Simulation summary

NaLiS<sub>2</sub> (P6<sub>3</sub>/mmc, No. 194), biaxial ε<sub>∥</sub> = -3%, (0001) plane; PET-OMAD-S (machine-learned potential); strain energy per atom: 8.275 meV/atom; half-trace of the in-plane stress tensor (compression negative): -2.419 GPa
Mn<sub>2</sub>Fe<sub>2</sub>Co (Cm, No. 8), biaxial ε<sub>∥</sub> = +2.4%, (001) plane; MEAM (force field); strain energy per atom: 6.879 meV/atom; half-trace of the in-plane stress tensor (compression negative): 3.438 GPa
Cd<sub>3</sub>ZnSe<sub>4</sub> (P2<sub>1</sub>, No. 4), uniaxially strained by +1% along [001]; Stillinger-Weber (force field); strain energy per atom: 0.648 meV/atom; applied uniaxial stress (σ > 0 for tension): 0.805 GPa
Bi<sub>3</sub>SbTe<sub>6</sub>, 2D slab, uniaxial ε = +2% along the shortest lattice translation; DFT (r2SCAN); strain energy per atom: 1.998 meV/atom; uniaxial stress (tension positive): 1.024 N/m
TlIn2P3 (P3m1), +1.5% uniaxial strain along [1-100]; DFT-PBEsol; strain energy per atom: 1.373 meV/atom; applied uniaxial stress (σ > 0 for tension): 1.181 GPa
VPtTe<sub>4</sub> (P2/m, No. 10), biaxial ε<sub>∥</sub> = -1.2%, (001) plane; MACE-MPA-0 (machine-learned potential); strain energy per atom: 1.293 meV/atom; half-trace of the in-plane stress tensor (compression negative): -0.652 GPa
Na4AuBiS4 (C2/m), -3.6% uniaxial strain along [010]; PET-MAD-S 1.6 (machine-learned potential); strain energy per atom: 7.455 meV/atom; applied uniaxial stress (σ > 0 for tension): -2.729 GPa
WMoS<sub>4</sub>, 2D slab, biaxial in-plane strain ε = +0.75%; DFT-PBE; strain energy per atom: 1.540 meV/atom; mean in-plane stress (σ<sub>xx</sub> + σ<sub>yy</sub>)/2 (negative in compression): 1.238 N/m
Mg<sub>5</sub>ZnO<sub>6</sub> (C2/m, No. 12), uniaxially strained by -1.2% along [100]; rigid-ion Morse (force field); strain energy per atom: 1.096 meV/atom; applied uniaxial stress (σ > 0 for tension): -3.154 GPa
Ag<sub>3</sub>CdNiSe<sub>4</sub> (P-43m, No. 215), uniaxially strained by +1% along [001]; PET-OMat-S (machine-learned potential); strain energy per atom: 0.091 meV/atom; applied uniaxial stress (σ > 0 for tension): 0.100 GPa
GaAl2BAs4 (Cm), +2.4% uniaxial strain along [100], other dimensions held; SevenNet-l3i5+D3(BJ) (machine-learned potential); strain energy per atom: 4.188 meV/atom; applied uniaxial stress (σ > 0 for tension): 2.716 GPa
Ga<sub>5</sub>AlP<sub>6</sub> (Pm, No. 6), biaxial ε<sub>∥</sub> = -3%, (001) plane; PET-OMat-S (machine-learned potential); strain energy per atom: 22.16 meV/atom; half-trace of the in-plane stress tensor (compression negative): -5.943 GPa